## Gd2HgO4 [P-3m1]
HSE06 results
maximum magnetic moment on an individual atom: 6.86 Bohr magnetons
net magnetization: 0.00 T
energy of the lowest non-ferromagnetic order relative to the ferromagnetic state: -2 meV per magnetic atom

## K2Na2Gd4Nb2O13 [C2/c]
r2SCAN results
remark: the magnetic order is undecided
maximum magnetic moment on an individual atom: 6.87 Bohr magnetons
net magnetization: 0.00 T
energy of the lowest non-ferromagnetic order relative to the ferromagnetic state: -2 meV per magnetic atom